rev-vdW-DF2 gives an iodine-on-selenium substitution (ISe) (next to 6 Bi) in GeBi2Se2Te2 in R3m (1 out of 8) (remark: doubtful: the k-points may have missed a band edge, or a crossing of bands) a computed widest gap near the Fermi level of 0.275 eV and a computed gap between filled and empty levels of 0.000 eV.

PBEsol gives an indium-on-germanium substitution (InGe) in LiGeTaO5 in C2/c (1 out of 4) a computed widest gap near the Fermi level of 3.709 eV and a computed gap between filled and empty levels of 0.000 eV.